Formula; System; Method; Remark; Result
reaction Co(Me-amd)2* + H* → Co(Me-amd)* + HMe-amd* on Si-terminated CoSi2(111); HMe-amd: N,N'-dimethylacetamidine, Me-amd: N,N'-dimethylacetamidinate; rev-vdW-DF2; -; "d(Co–N) at the transition state for the bond being cleaved 2.16 Å; TS N···H distance (bond formation) 1.38 Å; rigid-slab imaginary frequency at the first-order saddle point, given as a positive number 1021 1/cm; Bader charge on the adsorbate in the transition state (net) -0.90 e; zero-point energy correction to the forward activation energy -0.07 eV"
splitting of surface-bound Co(CH3N(CH2)CH2CH2N(CH3)CH3)Cl2 into CoCl2 and CH3N(CH2)CH2CH2N(CH3)CH3 adsorbates on the aluminum/cobalt-terminated (110) face of CoAl; -; rev-vdW-DF2; the barrier may be too low, as DFT didn't follow the whole path; "d(Co–N) at the transition state for the bond being cleaved 2.64 Å; rigid-slab imaginary frequency at the first-order saddle point, given as a positive number 42 1/cm; Bader charge on the adsorbate in the transition state (net) -1.64 e; zero-point energy correction to the forward activation energy -0.06 eV"